DFT results

At the DFT (r2SCAN) level, ilmenite-type magnesium metasilicate (sheared by +4.5% between the [11-20] and [0001] axes) shows a calculated smallest valence-to-conduction band gap at the same k-point of 7.178 eV. Experimentally, unstrained MgSiO3 (enstatite, Pbca) has a band gap of 8.8 eV (300 K, normal-incidence specular reflectance).